DFT results

Q: What does r2SCAN give for Cu13Ge3WS16 in P-43n?
A: The vibrational contribution to the free energy at 50 K is 38 meV per atom, the vibrational contribution to the free energy at 100 K is 35 meV per atom, the vibrational contribution to the free energy at 200 K is 18 meV per atom, the vibrational contribution to the free energy at 298 K is -9 meV per atom, the vibrational contribution to the free energy at 600 K is -133 meV per atom and the vibrational contribution to the free energy at 1000 K is -356 meV per atom.

Q: What does r2SCAN+rVV10 give for TeSe in P1?
A: The vibrational contribution to the free energy at 50 K is 18 meV per atom, the vibrational contribution to the free energy at 100 K is 11 meV per atom, the vibrational contribution to the free energy at 200 K is -19 meV per atom, the vibrational contribution to the free energy at 298 K is -61 meV per atom, the vibrational contribution to the free energy at 600 K is -233 meV per atom and the vibrational contribution to the free energy at 1000 K is -520 meV per atom.

Task: estimate the r2SCAN+rVV10 result for Ag5YBa2Se6 in C2/m.
Answer: vibrational contribution to the free energy at 50 K 18 meV per atom, vibrational contribution to the free energy at 100 K 11 meV per atom, vibrational contribution to the free energy at 200 K -18 meV per atom, vibrational contribution to the free energy at 298 K -60 meV per atom, vibrational contribution to the free energy at 600 K -230 meV per atom and vibrational contribution to the free energy at 1000 K -516 meV per atom

Q: What does r2SCAN give for ZnCu2SiS4 in Pc?
A: The vibrational contribution to the free energy at 50 K is 44 meV per atom, the vibrational contribution to the free energy at 100 K is 41 meV per atom, the vibrational contribution to the free energy at 200 K is 26 meV per atom, the vibrational contribution to the free energy at 298 K is 2 meV per atom, the vibrational contribution to the free energy at 600 K is -114 meV per atom and the vibrational contribution to the free energy at 1000 K is -324 meV per atom.